{"formula": "monoclinic HfO2", "sg": "P21/c", "case": "S on O's site, on the O site with 3 Hf neighbours at a mean 2.08 Å, net spin 1 μB at charge +1 and 0 μB at charge 0", "xc": "DD-r2SCAN", "remark": "it has rearranged away from the named sites; one charge is never the lowest (negative U); such values missed their lab check", "emission linewidth at 0 K for electron capture by the +1 charge state [eV]": 0.62}
{"formula": "beta-Si3N4", "case": "carbon incorporated on the nitrogen sublattice, at the N site with 3 Si neighbors (average distance 1.74 Å), spin moment 1 μB in the 0 charge state and 0 μB in the -1 charge state, with the 0 charge state in a metastable structure", "xc": "HISS", "remark": "such values missed their lab check", "emission linewidth at 0 K for electron capture by the 0 charge state [eV]": 0.66, "luminescence band width at 0 K for capture of a hole by the defect with charge -1 [eV]": 0.66}
{"formula": "4H-SiC", "sg": "P63mc", "case": "vacancy of C next to a vacancy of C, on the quasi-cubic site of C and the quasi-cubic site of C, net spin 0 μB at charge 0 and 1 μB at charge -1", "xc": "DD-r2SCAN", "remark": "such values missed their lab check", "emission linewidth at 0 K for electron capture by the 0 charge state [eV]": 0.34, "luminescence band width at 0 K for capture of a hole by the defect with charge -1 [eV]": 0.37}
{"formula": "wurtzite GaN", "sg": "P63mc", "case": "interstitial W, net spin 0 μB at charge +4 and 1 μB at charge +3, in a metastable form at charge +3", "xc": "HISS", "remark": "such values missed their lab check", "luminescence band width at 0 K for capture of a hole by the defect with charge +3 [eV]": 0.42}
{"formula": "diamond cubic Si", "sg": "Fd-3m", "case": "Zn on Si's site next to interstitial Fe, net spin 4 μB at charge 0 and 3 μB at charge -1", "xc": "HSE06", "remark": "such values missed their lab check", "emission linewidth at 0 K for electron capture by the 0 charge state [eV]": 0.10}
{"formula": "quartz (SiO2)", "sg": "No. 154", "case": "bismuth incorporated on the silicon sublattice, M_tot = 0 μ_B at q = +1, M_tot = 1 μ_B at q = 0", "xc": "HSE06", "remark": "such values missed their lab check", "emission linewidth at 0 K for electron capture by the +1 charge state [eV]": 0.53, "luminescence band width at 0 K for capture of a hole by the defect with charge 0 [eV]": 0.57}